compound  case  method  remark  photoluminescence linewidth at 0 K for recombination of a conduction-band electron with the defect in charge state +2 [eV]
monoclinic hafnium oxide  vacancy-W pair (VO–WHf), 4-fold Hf-coordinated O site, mean distance 2.20 Å, total magnetic moment 2 μB for q = +2 and 1 μB for q = +1, metastable configuration for q = +2  r2SCAN  such values missed their lab check  0.47